DFT results

When Ti3ZnB4 (Pmmm) is calculated with r2SCAN, from the Fermi surface, the mean plasma frequency is 2.85 eV.
We ran r2SCAN+rVV10 on Ba5Bi3F (Pnma) and found that its formation energy is -1.73 eV per atom.
When Ca4MnO5 (R-3m) is calculated with hybrid DFT (HSE06), the computed band gap is 4.26 eV.
When La2Al4O9 (Pbam) is calculated with DFT (r2SCAN), the shear modulus is 75 GPa and the Young's modulus is 190 GPa.